{"formula": "tenorite (CuO)", "case": "double counting: following, bands: r2scan, kelvin: 600", "xc": "r2SCAN+DMFT at 600 K, paramagnetic", "largest PM-state long-lived site magnetic moment along one axis calculated with DMFT [μ_B]": 0.82}
{"formula": "K6OSe2", "sg": "#64", "case": "start: r²SCAN", "xc": "G0W0@r2SCAN", "minimum direct band gap Eg (G0W0 on r2SCAN) [eV]": 2.85, "Eg,dir − Eg (G0W0 on r2SCAN) [eV]": 0.00}
{"formula": "BaB2C4", "sg": "#5", "xc": "SCAN", "enthalpy of formation [eV per atom]": -0.30}
{"formula": "MnFe8", "sg": "I4/mmm", "case": "(631) surface", "xc": "r2SCAN meta-GGA", "electron work function [eV]": 4.08}
{"formula": "ZrZnBi2O6", "sg": "#36", "xc": "r2SCAN+rVV10", "enthalpy of formation [eV per atom]": -2.08}
{"formula": "CdBaPF", "sg": "#166", "xc": "r2SCAN meta-GGA", "magnetic moment [μB per atom]": 0.00}
{"formula": "SbBr4Cl5", "sg": "#2", "xc": "optB86b-vdW", "magnetic moment [μB per atom]": 0.00}
{"formula": "GaGdO2", "sg": "#166", "xc": "r2SCAN meta-GGA", "V/N [Å3/atom]": 17.4}
{"formula": "Fe2Nb4Ge", "sg": "#65", "xc": "r2SCAN meta-GGA", "shear modulus [GPa]": 94, "Young's modulus E [GPa]": 240}
{"formula": "cubic NbAgO3", "xc": "r2SCAN meta-GGA", "magnetic moment [μB per atom]": 0.00}
{"formula": "CuPtFeCrW4", "sg": "#2", "xc": "r2SCAN meta-GGA", "remark": "the magnetic order is undecided", "magnetic moment [μB per atom]": 0.00}
{"formula": "Re(NH3)2O(OH)2·2H2O", "sg": "#12", "xc": "r2SCAN+rVV10", "V/N [Å3/atom]": 7.8}
{"formula": "NaSbBrF3", "sg": "#148", "xc": "r2SCAN meta-GGA", "V/N [Å3/atom]": 21.1}
{"formula": "Sc2B", "sg": "#166", "xc": "r2SCAN meta-GGA", "computed bandgap energy [eV]": 0.08}
{"formula": "FeCsO2", "sg": "#14", "xc": "r2SCAN+U", "net magnetization μ₀M with unconstrained spin directions [T]": 0.00, "ΔE = E(FM) − E(lowest order, noncollinear included) [meV per magnetic atom]": 324}
{"formula": "BiTeS4", "sg": "#1", "xc": "r2SCAN+rVV10", "V/N [Å3/atom]": 28.6}
{"formula": "PbPd2Na", "sg": "#225", "xc": "r2SCAN+rVV10", "enthalpy of formation [eV per atom]": -0.25}
{"formula": "Cd6TeSe5", "sg": "#25", "xc": "r2SCAN+rVV10", "mass per unit volume [g cm⁻³]": 5.65, "energy above the convex hull of competing phases [meV/atom]": 6, "cohesive energy (E_coh) [eV per atom]": 2.68}
{"formula": "AlBO3", "sg": "#14", "xc": "r2SCAN meta-GGA", "magnetic moment [μB per atom]": 0.00}
{"formula": "VInO4", "sg": "#30", "case": "(110) face", "xc": "r2SCAN meta-GGA", "surface energy per unit area [J m-2]": 1.01}
{"formula": "AgInI2", "sg": "P-421m", "xc": "r2SCAN+rVV10", "V/N [Å3/atom]": 38.4}
{"formula": "Fe4Ni2Pt", "sg": "I4/mmm", "xc": "r2SCAN meta-GGA", "enthalpy of formation [eV per atom]": -0.12}
{"formula": "Al11Ni12Si", "sg": "#123", "xc": "r2SCAN meta-GGA", "V/N [Å3/atom]": 11.7}
{"formula": "Ba2Fe3O8", "sg": "#23", "xc": "HSE06 hybrid DFT", "computed bandgap energy [eV]": 2.54}
{"formula": "MoHf2O7", "sg": "#14", "xc": "r2SCAN+rVV10", "enthalpy of formation [eV per atom]": -3.10}
{"formula": "MgGeB2O6", "sg": "#148", "xc": "r2SCAN meta-GGA", "shear modulus [GPa]": 107, "Young's modulus E [GPa]": 265}
{"formula": "GaCo4", "sg": "#87", "xc": "r2SCAN meta-GGA", "maximum local magnetic moment [μ_B]": 1.78, "saturation magnetization [T]": 1.37, "spin polarization ratio at the Fermi energy (absolute value) [%]": 56, "magnetic energy difference ΔE = E_other − EFM (lowest-energy other order) [meV per magnetic atom]": 90}
{"formula": "Al2La", "sg": "#141", "xc": "r2SCAN meta-GGA", "V/N [Å3/atom]": 25.7}
{"formula": "GaNbMoO7", "sg": "P3m1", "xc": "r2SCAN+rVV10", "magnetic moment [μB per atom]": 0.00}
{"formula": "Sb2SiSe5", "sg": "#14", "xc": "r2SCAN+rVV10", "enthalpy of formation [eV per atom]": -0.35}
{"formula": "NiAs-type NiTe", "xc": "r2SCAN+rVV10", "enthalpy of formation [eV per atom]": -0.16, "measured": "formation enthalpy = -8.52 kcal/mol, or -0.185 eV/atom (NiAs type, 298 K)"}
{"formula": "GaCo5B2", "sg": "#71", "xc": "r2SCAN meta-GGA", "maximum local magnetic moment [μ_B]": 1.81, "saturation magnetization [T]": 0.89, "spin polarization ratio at the Fermi energy (absolute value) [%]": 35, "magnetic energy difference ΔE = E_other − EFM (lowest-energy other order) [meV per magnetic atom]": 11}